Task: estimate the r²SCAN result for Mn7N2Pt [P4/mmm].
Answer: (ρλ)_max (worst transport axis) 408 ×10⁻¹⁶ Ω m²

Q: What does r²SCAN give for Al2Ir2MnNiV2 [P-4m2]?
A: The (ρλ)_max (worst transport axis) is 14.5 ×10⁻¹⁶ Ω m² and the degree of transport spin polarisation is -7 %.

Q: What does r²SCAN give for InLa2Ni2Pd5 [P4/mbm]?
A: The (ρλ)_max (worst transport axis) is 46.9 ×10⁻¹⁶ Ω m².

Q: What does r²SCAN give for B2HfMg2Rh5 [P4/mbm]?
A: The (ρλ)_max (worst transport axis) is 31.5 ×10⁻¹⁶ Ω m².

Task: estimate the r²SCAN result for Co3Si7Y3 [Amm2].
Answer: (ρλ)_max (worst transport axis) 43.9 ×10⁻¹⁶ Ω m²

Q: What does r2SCAN+rVV10 give for Bi5Ca2In5 [C2/m]?
A: The (ρλ)_max (worst transport axis) is 78.3 ×10⁻¹⁶ Ω m².

Q: What does r²SCAN give for Al3Ga8 [C2/m]?
A: The (ρλ)_max (worst transport axis) is 6.92 ×10⁻¹⁶ Ω m².

Task: estimate the r²SCAN result for TiV5Mn4 [P4/mmm].
Answer: (ρλ)_max (worst transport axis) 24.6 ×10⁻¹⁶ Ω m² and degree of transport spin polarisation -15 %

Task: estimate the r²SCAN result for GaLa5Zn2 [I4/mcm].
Answer: (ρλ)_max (worst transport axis) 51.9 ×10⁻¹⁶ Ω m² and degree of transport spin polarisation -6 %

Task: estimate the r²SCAN result for Ba2Pt6InGe [C2/m].
Answer: (ρλ)_max (worst transport axis) 49.8 ×10⁻¹⁶ Ω m²

Q: What does r2SCAN+U give for O8W3 [Cmmm]?
A: The (ρλ)_max (worst transport axis) is 259 ×10⁻¹⁶ Ω m² and the degree of transport spin polarisation is 100 %.

Task: estimate the r²SCAN result for Ba2Pt3AuSi4 [P-4m2].
Answer: (ρλ)_max (worst transport axis) 47.6 ×10⁻¹⁶ Ω m²

Q: What does r2SCAN+rVV10 give for Ba4Br3Ge [P2/c]?
A: The (ρλ)_max (worst transport axis) is 46.8 ×10⁻¹⁶ Ω m².

Task: estimate the r²SCAN result for Y8CSe4S3 [R-3m].
Answer: (ρλ)_max (worst transport axis) 38.1 ×10⁻¹⁶ Ω m²

Task: estimate the r2SCAN+rVV10 result for BaBr6Cs5 [C2/m].
Answer: (ρλ)_max (worst transport axis) 103 ×10⁻¹⁶ Ω m²

Q: What does r²SCAN give for Sr2Ag3Ga [Fmmm]?
A: The (ρλ)_max (worst transport axis) is 24.5 ×10⁻¹⁶ Ω m².